Computed values

crystal; case; method; shortest bond length Al-Ru [Å]; longest bond length Al-Ru [Å]; shortest bond length Al-Al [Å]; longest bond length Al-Al [Å]; bond length Al-N (to the adsorbate) [Å]
RuAl(110) (clean surface); "surface Al atom (bonded to 6 Ru and 3 Al, and to N of the adsorbate; level with the adsorbate-free surface's top heavy atom) beside adsorbed atomic N, 1.00 nm⁻² coverage"; r2SCAN+rVV10; 2.50; 2.69; 2.88; 3.00; 2.02